Calculated properties

r²SCAN gives Y6C2PTe3 [C2/m, no. 12] a L* value of 66, a CIE 1976 a* coordinate of -1, a color parameter b* of 6 and a colour coordinate C* (CIELAB) of 6.

r²SCAN+rVV10 gives Sr2Ag4InBi3 [P-4m2] a ΔHf of -0.38 eV/atom.

r²SCAN predicts that SrAlIO6 [P-31c, no. 163] has an Al quadrupolar coupling constant CQ (absolute value) of 1.58 MHz, a highest pure quadrupole resonance frequency of aluminum of 0.474 MHz, an electric field gradient Vzz at I of 1.29 ×10²¹ V/m², a (Vxx − Vyy)/Vzz at the I site of 0.00, an I quadrupolar coupling constant CQ (absolute value) of 21.5 MHz and a highest pure quadrupole resonance frequency of iodine of 6.45 MHz.

r²SCAN predicts that the lanthanum titanium oxide La2Ti3O9 [P21, no. 4] has an elastic constant C11 of 94.9 GPa, an elastic constant C12 of 47.6 GPa, an elastic constant C13 of 71.6 GPa, an elastic constant C22 of 161 GPa, an elastic constant C23 of 56.4 GPa and an elastic constant C33 of 204 GPa.

r²SCAN gives Y5Pd2Sb [I4/mcm] a volume of 25.7 Å³/atom.

r²SCAN predicts that YMg9Au3 intermetallic [C2/m, no. 12] has a DOS at the Fermi level (SOC included) of 0.47 per eV per atom.

r²SCAN gives the 193Ir Mössbauer spectrum of Y2HfIr4Ga3 intermetallic [P-4m2, no. 115] an average isomer shift relative to Ir metal of 0.81 mm/s.

r²SCAN predicts that TaNb6Al intermetallic [Pm-3, no. 200] has a ħω_p (intraband, unscreened) of 3.08 eV, a position of the lowest plasmon resonance of 20.46 eV, a −Re(ε)/Im(ε) at a wavelength of 633 nm of 0.25, a solar absorptance of an opaque sample of 33 %, a fraction of daylight transmitted by a 10-nm-thick film of 16 % and an average interband dielectric loss factor ε″ over the 800–2500 nm band of 73.